Simulation summary

[r2SCAN+U] La5 Mo2 O12 in P1: vibrational Helmholtz free energy at 50 K = 56 meV/atom, vibrational Helmholtz free energy at 100 K = 54 meV/atom, vibrational Helmholtz free energy at 200 K = 43 meV/atom, vibrational Helmholtz free energy at 298 K = 24 meV/atom, vibrational Helmholtz free energy at 600 K = -72 meV/atom, vibrational Helmholtz free energy at 1000 K = -257 meV/atom
[r2SCAN meta-GGA] ε-Ag2V4O11: total (electronic + ionic) dielectric constant = 33.7
[r2SCAN + SOC] Na1 S2 Sc1 in R-3m, holes: maximum S²σ/τ at room temperature = 11 ×10¹⁰ W/(m K² s), maximum S²σ/τ at 600 K = 28 ×10¹⁰ W/(m K² s), maximum S²σ/τ at 900 K = 47 ×10¹⁰ W/(m K² s)
[r2SCAN+U and HSE06] CaNiGe2O6 in C2/c: max. polar LO freq. = 877 1/cm